{"formula": "Y3MgAl2", "sg": "P-3m1", "xc": "DFT-r2SCAN", "modulus of rigidity (G) [GPa]": 38.4, "Young's modulus of elasticity [GPa]": 94.8, "Poisson's coefficient ν": 0.23, "calculated density [g/cm³]": 3.90, "bulk modulus of elasticity [GPa]": 59.4, "universal elastic anisotropy index": 2.6}
{"formula": "Ba1 Cu1 Pt2", "sg": "R3m", "xc": "DFT-r2SCAN", "electronic DOS at the Fermi energy [per eV per atom]": 0.72}
{"formula": "Li3PdIn2O6", "sg": "C2/m", "xc": "DFT-r2SCAN", "net magnetic moment μ [μB per atom]": 0.00}
{"formula": "Al3 Ir2 Ni1 Zr3", "sg": "P-62m", "xc": "DFT-r2SCAN", "intensity reflection coefficient at 450 nm [%]": 51, "intensity reflection coefficient at 550 nm [%]": 57, "intensity reflection coefficient at 633 nm [%]": 54, "intensity reflection coefficient at 650 nm [%]": 54}